According to r²SCAN+rVV10, gallium arsenide has a shear modulus of 48 GPa and a Young's modulus of 118 GPa. Experimentally, it has a shear modulus of 48.7 GPa and a Young's modulus of 117 GPa. According to r²SCAN, L10 CuAu (space group P4/mmm) has a shear modulus of 28 GPa and a Young's modulus of 80 GPa. In the lab, CuAu (fcc, Fm-3m) shows a Young's modulus of 102.97 GPa (polycrystal). According to r²SCAN, BiAlS2 (space group P2/c) has a shear modulus of 26 GPa and a Young's modulus of 70 GPa. According to r²SCAN, cubic K2SiF6 (space group Fm-3m) has a shear modulus of 12 GPa and a Young's modulus of 30 GPa.